Within r2SCAN+rVV10, diffusion of the Al vacancy along the coincidence interface of Al3Sc(111) with two sheets of graphene (3:16 interface supercell, layers twisted by 30°, graphene lattice strained 1.8% and 1.8%) (remark: the same calculation in r2SCAN missed its lab check; an idealized interface) is found to have a defect segregation energy with respect to bulk Al3Sc (negative = bound) of -0.31 eV. diffusion of the Al vacancy along the metastable form of the coincidence interface of Al3Sc(111) with N-terminated wurtzite AlN(000-1) (near-coincidence 4:13 cell, rotated through 13.9°, AlN layer under 3.2% and 3.2% in-plane strain) was studied in DFT (r2SCAN) (remark: this method missed its lab check; an idealized interface; the clean interface may be only metastable), where its defect segregation energy with respect to bulk Al3Sc (negative = bound) equals -1.17 eV. diffusion of the Al self-interstitial along the coincidence interface of Al3Sc(111) with N-terminated TiN(111) (near-coincidence 1:4 cell, rotated through 0°, TiN layer under -3.4% and -3.4% in-plane strain) was studied in DFT (r2SCAN) (remark: this method missed its lab check; an idealized interface), where its defect segregation energy with respect to bulk Al3Sc (negative = bound) equals -0.60 eV. diffusion of the interstitial N along the Σ5 (210)[001] symmetric tilt grain boundary in L12 Al3Sc was studied in DFT (r2SCAN) (remark: not checked against measurements), where its defect segregation energy with respect to bulk Al3Sc (negative = bound) equals -0.75 eV. diffusion of the Al vacancy along the coincidence interface of Al3Sc(111) with Ru(0001) (matched at 3:13 surface cells, rotated by 16.1°, Ru strained by 2.7% and 2.7%) was studied in DFT (r2SCAN) (remark: this method missed its lab check; an idealized interface), where its defect segregation energy with respect to bulk Al3Sc (negative = bound) equals -0.03 eV. diffusion of the Sc vacancy along the coincidence interface of Al3Sc(111) with Ti(0001) (1:4 coincidence cell, rotation angle 0°, Ti strained by -1.6% and -1.6%) was studied in DFT-PBEsol (remark: the same calculation in r2SCAN missed its lab check; an idealized interface), where its defect segregation energy with respect to bulk Al3Sc (negative = bound) equals -0.03 eV. diffusion of the Sc self-interstitial along the coincidence interface of Al3Sc(111) with N-terminated WC-type TaN(0001) (near-coincidence 1:4 cell, rotated through 0°, TaN layer under -1.6% and -1.6% in-plane strain) was studied in DFT-PBEsol (remark: the same calculation in r2SCAN missed its lab check; an idealized interface; the defect's lowest form includes an antisite, and might come apart; the defect probably lies lower away from the interface), where its defect segregation energy with respect to bulk Al3Sc (negative = bound) equals -1.94 eV. Within RPBE, diffusion of the Sc vacancy along the coincidence interface of Al3Sc(111) with O-terminated α-quartz SiO2(0001) (near-coincidence 3:4 cell, rotated through 30°, SiO2 layer under 1.7% and 1.7% in-plane strain) (remark: the same calculation in r2SCAN missed its lab check; an idealized interface; a lower structure may exist) is found to have a defect segregation energy with respect to bulk Al3Sc (negative = bound) of -1.26 eV.